| formula | system | functional | remark | Co–Cl distance in the transition state, breaking bond [Å] | length of the forming Cl-Si bond in the transition state [Å] | abs(ν_imag) at the TS, rigid slab [1/cm] | Bader charge on the adsorbate in the transition state (net) [e] | ZPE difference between transition state and initial state [eV] |
|---|---|---|---|---|---|---|---|---|
| reaction Co(tmeda)Cl2* + SiH3* → Co(tmeda)Cl* + SiH3Cl* on Co/Si-terminated CoSi(100) | tmeda: tetramethylethylenediamine | rev-vdW-DF2 | the barrier may be far too high, as the path may not begin at the reactant's lowest pose | 2.76 | 3.03 | 116 | -0.58 | -0.01 |